First-principles data

Formula; Symmetry; System; Theory; Result; experiment
hexagonal V2AlN; P6_3/mmc; -; DFT-r2SCAN; "density 5.08 g/cc; cohesive energy (E_coh) 5.33 eV atom⁻¹; density of states at the Fermi level 0.50 per eV per atom"; -
tetragonal MnFeAl4; P4/mmm; -; DFT-r2SCAN; "density 4.54 g/cc; ΔE vs. competing phases 35 meV/atom; cohesive energy (E_coh) 3.93 eV atom⁻¹; density of states at the Fermi level 0.21 per eV per atom"; -
cubic ordered BaHf0.5Ti0.5O3; Fm-3m; -; DFT-r2SCAN; "density 7.29 g/cc; ΔE vs. competing phases 5 meV/atom; cohesive energy (E_coh) 6.74 eV atom⁻¹"; -
trigonal Sr7HoAl16Si16O64; P-3; -; DFT-r2SCAN; "density 3.17 g/cc; ΔE vs. competing phases 38 meV/atom; density of states at the Fermi level 0.10 per eV per atom"; -
orthorhombic Ta2NiSe5; -; -; r²SCAN+rVV10; "density 7.65 g/cc; ΔE vs. competing phases -25 meV/atom; cohesive energy (E_coh) 5.22 eV atom⁻¹; density of states at the Fermi level 0.18 per eV per atom"; -
orthorhombic CaSc2O4; Cmcm; non-spin-polarized; DFT-r2SCAN; "density 3.89 g/cc; cohesive energy (E_coh) 6.75 eV atom⁻¹"; CaSc2O4 (Pnma): density 3.89 g/cm³
orthorhombic Y2Mo3O12; Pbcn; -; r²SCAN+U; "density 3.08 g/cc; ΔE vs. competing phases 9 meV/atom"; Y2Mo3O12 (tetragonal, P-421m): density 4.79 g/cm³
orthorhombic ZnW2O6; Pmn2_1; -; r²SCAN+U; "density 8.41 g/cc; ΔE vs. competing phases 115 meV/atom"; -
trigonal Y3AsS2; P-3m1; -; DFT-r2SCAN; "density 5.04 g/cc; ΔE vs. competing phases 9 meV/atom; cohesive energy (E_coh) 5.65 eV atom⁻¹; density of states at the Fermi level 0.35 per eV per atom"; -
orthorhombic Sc3Mg2Os; Cmmm; -; DFT-r2SCAN; "density 4.97 g/cc; ΔE vs. competing phases -10 meV/atom; cohesive energy (E_coh) 4.20 eV atom⁻¹; density of states at the Fermi level 0.32 per eV per atom"; -
cubic ScZr3N; Pm-3m; -; DFT-PBEsol; "density 6.00 g/cc; ΔE vs. competing phases 63 meV/atom; density of states at the Fermi level 0.94 per eV per atom"; -
tetragonal Ba11Sr4PdO16; I4/mmm; -; r²SCAN0; "density 5.95 g/cc; ΔE vs. competing phases 121 meV/atom"; -
Cs2RbSbCl6; Fm-3m; -; r²SCAN+rVV10; "density 3.13 g/cc; ΔE vs. competing phases 49 meV/atom; cohesive energy (E_coh) 3.15 eV atom⁻¹"; -
PdIn31S32; Cm; -; DFT-r2SCAN; "density 5.04 g/cc; ΔE vs. competing phases 47 meV/atom; cohesive energy (E_coh) 3.37 eV atom⁻¹"; -
hexagonal La12Ni23Rh36Ga; P-6m2; -; DFT-r2SCAN; "density 9.76 g/cc; ΔE vs. competing phases 10 meV/atom; cohesive energy (E_coh) 5.28 eV atom⁻¹; density of states at the Fermi level 0.91 per eV per atom"; -
InGaN2; Pna21; -; DFT-r2SCAN; "density 6.63 g/cc; ΔE vs. competing phases 16 meV/atom; cohesive energy (E_coh) 4.06 eV atom⁻¹"; -